SrRuO3 [Imma], F_O center (5-fold site), 1/18 substitution by DFT (r2SCAN) -> lattice constant a 5.533 Å, lattice constant b 7.878 Å, lattice constant c 5.622 Å, mean distance from the doped site to its 2 nearest neighbours 2.121 Å, change in volume per atom 0.962 %